Compound, Space group, Case, Method, Surface energy [J/m^2]
Y2ScAlN4, R3m, "(11-20) facet, 8.2 Å thick film", DFT-PBE, 1.94